Calculated properties

1. HfO₂ (Pca2₁), coherent with the (011) plane of the polar phase at -1% biaxial strain, in its own most stable orientation: DFT-LDA (remark: not checked against measurements) total energy difference with respect to the Pca2_1 ferroelectric film 0.0 meV per formula unit